r2SCAN predicts that a (11-22)-oriented surface of hexagonal LaHg2 (P6/mmm) has a γ_surf of 0.76 J/m2.

r2SCAN predicts that a (001)-oriented surface of orthorhombic CuZnGaS3 (C222) has a γ_surf of 0.62 J/m2.

r2SCAN predicts that a (12-1)-oriented surface of triclinic CaC2 (P-1) has a γ_surf of 0.63 J/m2.

r2SCAN gives a (110)-oriented surface of cubic Mn2NbSn (Fm-3m) a γ_surf of 1.36 J/m2.

r2SCAN predicts that a (221)-oriented surface of monoclinic Mg3ZrB6O14 (Cm) has a γ_surf of 1.18 J/m2.

r²SCAN+rVV10 gives a (110)-oriented surface of cubic Cu3AsTe4 (P-43m) a γ_surf of 0.45 J/m2.

r2SCAN predicts that a (2-1-13)-oriented surface of rhombohedral NaFeO2 (R3) (remark: may be polar) has a γ_surf of 0.87 J/m2.

r2SCAN gives a (311)-oriented surface of cubic LiBeGe14Bi (F-43m) a γ_surf of 0.92 J/m2.

PBEsol predicts that a (100)-oriented surface of monoclinic LiCa6Ni5N6 (P2/m) has a γ_surf of 1.51 J/m2.

r2SCAN gives a (10-11)-oriented surface of rhombohedral BeB12N2 (R-3m) (remark: may be polar) a γ_surf of 3.41 J/m2.

r²SCAN+U gives the (012) surface of Li3Ni2RuO6 (Fddd) (remark: may be polar) a γ_surf of 1.35 J/m2.

r²SCAN+rVV10 gives a (100)-oriented surface of monoclinic CuFe2GeC2O4F12 (C2/c) a γ_surf of 0.50 J/m2.

r2SCAN predicts that a (001)-oriented surface of triclinic TiTaS6 (P-1) has a γ_surf of 0.04 J/m2.

r²SCAN+rVV10 predicts that a (211)-oriented surface of cubic V2FeCo (Fm-3m) has a γ_surf of 3.14 J/m2.

r2SCAN gives a (001)-oriented surface of monoclinic Sr4Y4Mn2Fe3Zr3O24 (P2_1/c) a γ_surf of 1.16 J/m2.

r2SCAN predicts that the (-111) surface of Mn2Fe5 (P-1) has a γ_surf of 2.24 J/m2.

r2SCAN gives a (01-15)-oriented surface of rhombohedral CaNi3GeO8 (R-3m) a γ_surf of 0.79 J/m2.

r2SCAN predicts that a (10-11)-oriented surface of hexagonal Zr2Ir3Pt3 (P6_3/mmc) has a γ_surf of 2.53 J/m2.

r2SCAN predicts that a (100)-oriented surface of monoclinic Sr4Nb5O15 (C2/m) has a γ_surf of 1.43 J/m2.

r2SCAN predicts that a (10-11)-oriented surface of rhombohedral Zr2Nb4Fe7 (R-3m) has a γ_surf of 2.55 J/m2.

r2SCAN predicts that a (101)-oriented surface of triclinic KCoO2 (P1) (remark: may be polar) has a γ_surf of 0.36 J/m2.

r2SCAN gives a (10-11)-oriented surface of trigonal La2MoO6 (P-3m1) a γ_surf of 0.59 J/m2.

r2SCAN gives a (100)-oriented surface of orthorhombic RbK2LiGe3Si (Pmn2_1) a γ_surf of 0.33 J/m2.

r2SCAN gives a (331)-oriented surface of cubic As4O6 a γ_surf of 0.06 J/m2.

r2SCAN predicts that a (10-14)-oriented surface of rhombohedral LuScVFe3 (R3m) has a γ_surf of 2.02 J/m2.

r2SCAN gives a (110)-oriented surface of tetragonal Zr4Ru (I4/m) a γ_surf of 1.61 J/m2.

r2SCAN gives a (611)-oriented surface of cubic Ta4Si3 (I-43d) a γ_surf of 2.00 J/m2.

PBEsol predicts that a (21-32)-oriented surface of trigonal Cr2Ru3Al (P-3m1) has a γ_surf of 2.86 J/m2.

r2SCAN predicts that a (100)-oriented surface of monoclinic Mo2B2O9 (Pm) has a γ_surf of 0.30 J/m2.

r²SCAN+rVV10 gives a (21-34)-oriented surface of rhombohedral CaMgTe2 (R-3m) a γ_surf of 0.58 J/m2.

r2SCAN predicts that the (110) surface of Cs7LiSn8 (Pa-3) (remark: perhaps lowered by a distortion) has a γ_surf of 0.27 J/m2.

r2SCAN predicts that a (012)-oriented surface of monoclinic Ca2CuTaO6 (P2_1/c) (remark: may be polar) has a γ_surf of 1.37 J/m2.